Calculated properties

1. BaSr₃Ge₂As₄ (P2₁): PET-OMAD-S (machine-learned potential) transverse acoustic velocity vT in polycrystalline form 2.191 km s⁻¹, θD from the mean sound velocity 238.7 K
2. AgPd₁₁Cu₄B₂ (P4/mmm), intermediate pair: DFT (r2SCAN) (remark: doubtful) pair interaction energy E_int (negative values indicate attraction) 0.186 eV
3. FeCo2Al3 (P4/mmm), (110) surface, 6.0 Å film: PET-OMat-S (machine-learned potential) E_surf 2.07 J m-2
4. Pt₅Se₈Te₂ (P3m1), arsenic substituting for selenium (As_Se) (site 5 of 8), 1 out of 24: r2SCAN+D3(BJ) lattice constant a 3.804 Å, cell parameter along the c axis 25.68 Å, ⟨d⟩ from the doped site to its 3 NNs 2.506 Å, ΔV_atom/V_atom -0.755 %